Calculated properties

AlGaIr4Sc2 [#123] by r2SCAN -> plasma frequency 1.93 eV, rms Fermi velocity 5.42 ×10⁵ m/s, resistivity times mean free path 76.9 ×10⁻¹⁶ Ω m², lowest plasma frequency 1.92 eV, highest plasma frequency 1.96 eV, resistivity times mean free path along best axis 74.2 ×10⁻¹⁶ Ω m²